Computed values

[HSE06 on r2SCAN+rVV10 geometries] anatase cell of 12 TiO2 units in which scandium replaces 2 of the titanium atoms and 1 oxygen atom is missing, lowest-energy configuration found, zero stress (remark: the same calculation in r2SCAN+rVV10 missed its lab check; the rutile cell can't hold a distortion that may lower it; these methods wrongly put other TiO2 phases below rutile): total energy referenced to the rutile polymorph = -108.4 meV per formula unit
[HSE06 on r2SCAN+rVV10 geometries] anatase TiO2 with 1 Be for Ti and 1 interstitial Be in 16 formula units, lowest arrangement found, stress-free (remark: the same calculation in r2SCAN+rVV10 missed its lab check; the rutile cell is partly reconstructed; the rutile cell can't hold a distortion that may lower it; these methods wrongly put other TiO2 phases below rutile): total energy referenced to the rutile polymorph = 3.5 meV per formula unit
[HSE06 on r2SCAN+rVV10 geometries] Ga-doped anatase TiO2 with 1 Ga on the Ti sublattice and 1 H at interstitial sites per 8 f.u., lowest-energy configuration found, zero stress (remark: the same calculation in r2SCAN+rVV10 missed its lab check; these methods wrongly put other TiO2 phases below rutile): total energy referenced to the rutile polymorph = -42.9 meV per formula unit
[r2SCAN+rVV10] brookite-type TiO2 in which germanium replaces 5 of the titanium atoms in 8 formula units, one special quasirandom structure, stress-free (remark: this method missed its lab check; these methods wrongly put other TiO2 phases below rutile; the brookite cell's phonons weren't tested): total energy referenced to the rutile polymorph = 84.0 meV per formula unit
[DFT (PBEsol)] anatase cell of 12 TiO2 units in which aluminum replaces 2 of the titanium atoms and 1 oxygen atom is missing, one special quasirandom structure, stress-free (remark: the same calculation in r2SCAN+rVV10 missed its lab check; these methods wrongly put other TiO2 phases below rutile): total energy referenced to the rutile polymorph = -73.0 meV per formula unit
[HSE06 on r2SCAN+rVV10 geometries] anatase TiO2 with 1 In for Ti and 1 F for O in 8 formula units, lowest arrangement found, stress-free (remark: the same calculation in r2SCAN+rVV10 missed its lab check; these methods wrongly put other TiO2 phases below rutile): total energy referenced to the rutile polymorph = -55.8 meV per formula unit
[DFT (LDA)] anatase TiO2 with 1 Si for Ti in 8 formula units, stress-free (remark: the same calculation in r2SCAN+rVV10 missed its lab check; these methods wrongly put other TiO2 phases below rutile): total energy referenced to the rutile polymorph = -23.5 meV per formula unit
[DFT (LDA)] Ca-doped anatase TiO2 with 1 Ca on the Ti sublattice and 2 H at interstitial sites per 16 f.u., lowest-energy configuration found, zero stress (remark: the same calculation in r2SCAN+rVV10 missed its lab check; the rutile cell can't hold a distortion that may lower it; these methods wrongly put other TiO2 phases below rutile): total energy referenced to the rutile polymorph = -22.2 meV per formula unit